DFT results

crystal; space group; method; remark; result
rhombohedral CsGeBr3; R3m; r2SCAN and r2SCAN+rVV10; signs depend on the cell's orientation; "linear electrooptic coefficient r51 (electronic only) -2.68 pm/V; linear electrooptic coefficient r33 (electronic only) -4.44 pm/V; linear electrooptic coefficient r22 (electronic only) 1.19 pm/V; linear electrooptic coefficient r13 (electronic only) -2.62 pm/V"
Ba3Sc2TeO9; P63mc; DFT-r2SCAN; signs depend on the cell's orientation; "linear electrooptic coefficient r13 (electronic only) 0.16 pm/V; linear electrooptic coefficient r51 (electronic only) 0.16 pm/V; linear electrooptic coefficient r33 (electronic only) 0.09 pm/V"
ZnGaAsS; R3m; DFT-r2SCAN; signs depend on the cell's orientation; "linear electrooptic coefficient r33 (electronic only) 2.92 pm/V; linear electrooptic coefficient r22 (electronic only) -1.61 pm/V; linear electrooptic coefficient r51 (electronic only) -0.93 pm/V; linear electrooptic coefficient r13 (electronic only) -0.85 pm/V"
PbSnTe2; R3m; r2SCAN and r2SCAN+rVV10; signs depend on the cell's orientation; "linear electrooptic coefficient r33 (electronic only) -6.13 pm/V; linear electrooptic coefficient r51 (electronic only) -0.98 pm/V; linear electrooptic coefficient r13 (electronic only) -1.16 pm/V; linear electrooptic coefficient r22 (electronic only) 0.91 pm/V"
BaZnF4; Cmc21; DFT-r2SCAN; signs depend on the cell's orientation; "linear electrooptic coefficient r42 (electronic only) 0.05 pm/V; linear electrooptic coefficient r33 (electronic only) 0.01 pm/V; linear electrooptic coefficient r13 (electronic only) 0.02 pm/V; linear electrooptic coefficient r23 (electronic only) 0.05 pm/V; linear electrooptic coefficient r51 (electronic only) 0.02 pm/V"
cubic boron arsenide; F-43m; DFT-r2SCAN; signs depend on the cell's orientation; linear electrooptic coefficient r41 (electronic only) 0.59 pm/V
ZnMo2O7; P21; DFT-r2SCAN; signs depend on the cell's orientation; "linear electrooptic coefficient r22 (electronic only) -1.06 pm/V; linear electrooptic coefficient r52 (electronic only) 0.26 pm/V; linear electrooptic coefficient r12 (electronic only) -0.03 pm/V; linear electrooptic coefficient r61 (electronic only) -0.02 pm/V; linear electrooptic coefficient r32 (electronic only) 0.19 pm/V; linear electrooptic coefficient r43 (electronic only) 0.22 pm/V"
O-form phosphorus pentoxide; -; DFT-r2SCAN; signs depend on the cell's orientation; "linear electrooptic coefficient r42 (electronic only) -0.22 pm/V; linear electrooptic coefficient r51 (electronic only) -0.27 pm/V; linear electrooptic coefficient r33 (electronic only) -0.31 pm/V; linear electrooptic coefficient r13 (electronic only) -0.26 pm/V; linear electrooptic coefficient r23 (electronic only) -0.21 pm/V"
titanium orthosilicate; F-43m; DFT-r2SCAN; signs depend on the cell's orientation; linear electrooptic coefficient r41 (electronic only) -3.12 pm/V
luzonite-type In0.25Ga0.75N; -; DFT-r2SCAN; signs depend on the cell's orientation; linear electrooptic coefficient r41 (electronic only) -0.16 pm/V
Ca2ZrF8; I-42m; DFT-r2SCAN; signs depend on the cell's orientation; "linear electrooptic coefficient r41 (electronic only) -0.04 pm/V; linear electrooptic coefficient r63 (electronic only) -0.04 pm/V"
BaAu2SiSeS3; P1; r2SCAN and r2SCAN+rVV10; signs depend on the cell's orientation; "linear electrooptic coefficient r31 (electronic only) -0.99 pm/V; linear electrooptic coefficient r21 (electronic only) 0.93 pm/V; linear electrooptic coefficient r53 (electronic only) -0.87 pm/V; linear electrooptic coefficient r62 (electronic only) 0.79 pm/V; linear electrooptic coefficient r33 (electronic only) 0.41 pm/V; linear electrooptic coefficient r32 (electronic only) 0.16 pm/V"
BiMgO2F; P4mm; DFT-r2SCAN; signs depend on the cell's orientation; "linear electrooptic coefficient r33 (electronic only) 2.10 pm/V; linear electrooptic coefficient r51 (electronic only) -0.91 pm/V; linear electrooptic coefficient r13 (electronic only) -0.68 pm/V"
AgPN2; I-42d; DFT-r2SCAN; signs depend on the cell's orientation; "linear electrooptic coefficient r41 (electronic only) -0.96 pm/V; linear electrooptic coefficient r63 (electronic only) -0.92 pm/V"
RbGeB3O7; Pna21; DFT-r2SCAN; signs depend on the cell's orientation; "linear electrooptic coefficient r33 (electronic only) 0.74 pm/V; linear electrooptic coefficient r23 (electronic only) -0.46 pm/V; linear electrooptic coefficient r51 (electronic only) -0.24 pm/V; linear electrooptic coefficient r42 (electronic only) -0.44 pm/V; linear electrooptic coefficient r13 (electronic only) -0.25 pm/V"
Fe2P-type barium iodide; -; r2SCAN and r2SCAN+rVV10; signs depend on the cell's orientation; linear electrooptic coefficient r11 (electronic only) 0.27 pm/V
BaAg2SiS4; I222; DFT-r2SCAN; signs depend on the cell's orientation; "linear electrooptic coefficient r52 (electronic only) 0.79 pm/V; linear electrooptic coefficient r41 (electronic only) 0.81 pm/V; linear electrooptic coefficient r63 (electronic only) 0.71 pm/V"
Na2ZnGe2S6; Cc; DFT-r2SCAN; signs depend on the cell's orientation; "linear electrooptic coefficient r62 (electronic only) 1.12 pm/V; linear electrooptic coefficient r21 (electronic only) 1.02 pm/V; linear electrooptic coefficient r11 (electronic only) 0.76 pm/V; linear electrooptic coefficient r13 (electronic only) -0.54 pm/V; linear electrooptic coefficient r51 (electronic only) -0.51 pm/V; linear electrooptic coefficient r53 (electronic only) -0.62 pm/V"
B3AsO6; C2; DFT-r2SCAN; signs depend on the cell's orientation; "linear electrooptic coefficient r43 (electronic only) -0.37 pm/V; linear electrooptic coefficient r63 (electronic only) 0.47 pm/V; linear electrooptic coefficient r41 (electronic only) 0.51 pm/V; linear electrooptic coefficient r61 (electronic only) 0.24 pm/V; linear electrooptic coefficient r32 (electronic only) -0.27 pm/V; linear electrooptic coefficient r12 (electronic only) 0.24 pm/V"
KBi2CuS4; Cmc21; DFT-r2SCAN; signs depend on the cell's orientation; "linear electrooptic coefficient r33 (electronic only) 4.73 pm/V; linear electrooptic coefficient r23 (electronic only) 0.41 pm/V; linear electrooptic coefficient r51 (electronic only) -0.21 pm/V; linear electrooptic coefficient r42 (electronic only) 0.36 pm/V; linear electrooptic coefficient r13 (electronic only) -0.19 pm/V"
CaAu2GeS4; I222; r2SCAN and r2SCAN+rVV10; signs depend on the cell's orientation; "linear electrooptic coefficient r41 (electronic only) 1.02 pm/V; linear electrooptic coefficient r52 (electronic only) 0.84 pm/V; linear electrooptic coefficient r63 (electronic only) 0.85 pm/V"
WO2Cl2; Pmc21; r2SCAN and r2SCAN+rVV10; signs depend on the cell's orientation; "linear electrooptic coefficient r33 (electronic only) 3.87 pm/V; linear electrooptic coefficient r13 (electronic only) 0.56 pm/V; linear electrooptic coefficient r51 (electronic only) 0.47 pm/V; linear electrooptic coefficient r42 (electronic only) 0.22 pm/V; linear electrooptic coefficient r23 (electronic only) 0.23 pm/V"
Aurivillius-phase strontium bismuth tantalate; Cmc21; DFT-r2SCAN; signs depend on the cell's orientation; "linear electrooptic coefficient r33 (electronic only) 0.65 pm/V; linear electrooptic coefficient r23 (electronic only) 0.39 pm/V; linear electrooptic coefficient r42 (electronic only) 0.39 pm/V; linear electrooptic coefficient r13 (electronic only) -0.06 pm/V; linear electrooptic coefficient r51 (electronic only) -0.06 pm/V"
CaMg2MoN4; Pmn21; DFT-r2SCAN; signs depend on the cell's orientation; "linear electrooptic coefficient r13 (electronic only) -0.97 pm/V; linear electrooptic coefficient r51 (electronic only) -0.97 pm/V; linear electrooptic coefficient r33 (electronic only) 0.72 pm/V; linear electrooptic coefficient r23 (electronic only) -0.63 pm/V; linear electrooptic coefficient r42 (electronic only) -0.60 pm/V"
barium borophosphate; P3121; DFT-r2SCAN; signs depend on the cell's orientation; "linear electrooptic coefficient r11 (electronic only) -0.01 pm/V; linear electrooptic coefficient r41 (electronic only) 0.00 pm/V"
CaLa2HfO6; R3; DFT-r2SCAN; signs depend on the cell's orientation; "linear electrooptic coefficient r13 (electronic only) -0.27 pm/V; linear electrooptic coefficient r11 (electronic only) -0.16 pm/V; linear electrooptic coefficient r22 (electronic only) -0.17 pm/V; linear electrooptic coefficient r33 (electronic only) 0.15 pm/V; linear electrooptic coefficient r51 (electronic only) -0.28 pm/V; linear electrooptic coefficient r41 (electronic only) 0.00 pm/V"
HfZrRh2Sb2; R3m; DFT-r2SCAN; signs depend on the cell's orientation; "linear electrooptic coefficient r33 (electronic only) 1.13 pm/V; linear electrooptic coefficient r22 (electronic only) -0.78 pm/V; linear electrooptic coefficient r13 (electronic only) -0.55 pm/V; linear electrooptic coefficient r51 (electronic only) -0.55 pm/V"
Tb3CuSnS7; P63; DFT-r2SCAN; signs depend on the cell's orientation; "linear electrooptic coefficient r33 (electronic only) 0.44 pm/V; linear electrooptic coefficient r51 (electronic only) 0.24 pm/V; linear electrooptic coefficient r13 (electronic only) 0.24 pm/V; linear electrooptic coefficient r41 (electronic only) 0.00 pm/V"
strontium tantalum oxynitride; Cc; DFT-r2SCAN; signs depend on the cell's orientation; "linear electrooptic coefficient r33 (electronic only) 1.20 pm/V; linear electrooptic coefficient r11 (electronic only) -0.36 pm/V; linear electrooptic coefficient r31 (electronic only) -0.61 pm/V; linear electrooptic coefficient r51 (electronic only) 0.89 pm/V; linear electrooptic coefficient r13 (electronic only) 0.95 pm/V; linear electrooptic coefficient r21 (electronic only) -0.30 pm/V"
Ca4P6N12S; I-43m; DFT-r2SCAN; signs depend on the cell's orientation; linear electrooptic coefficient r41 (electronic only) -0.40 pm/V
BaB4S7; Pmn21; DFT-r2SCAN; signs depend on the cell's orientation; "linear electrooptic coefficient r33 (electronic only) 1.93 pm/V; linear electrooptic coefficient r51 (electronic only) -0.92 pm/V; linear electrooptic coefficient r13 (electronic only) -0.94 pm/V; linear electrooptic coefficient r23 (electronic only) -0.56 pm/V; linear electrooptic coefficient r42 (electronic only) -0.54 pm/V"
Sc2TiO5; Cmc21; DFT-r2SCAN; signs depend on the cell's orientation; "linear electrooptic coefficient r51 (electronic only) -0.25 pm/V; linear electrooptic coefficient r33 (electronic only) -0.52 pm/V; linear electrooptic coefficient r13 (electronic only) -0.25 pm/V; linear electrooptic coefficient r42 (electronic only) -0.03 pm/V; linear electrooptic coefficient r23 (electronic only) -0.03 pm/V"